* cubic ceria, O-site P, μ_i = μ_i(pure element) for every species: rev-vdW-DF2 with HSE06 band edges (remark: an unsure finite-size correction; not checked against measurements) defect formation energy at mid-gap 2.06 eV, lowest-formation-energy charge state at midgap 7 e
* tungstenite (tungsten disulfide) [P6₃/mmc], interstitial Ta, μ_i = μ_i(pure element) for every species: rev-vdW-DF2 with HSE06 band edges (remark: a lower state may be missing; not checked against measurements) defect formation energy at mid-gap 4.77 eV, lowest-formation-energy charge state at midgap 2 e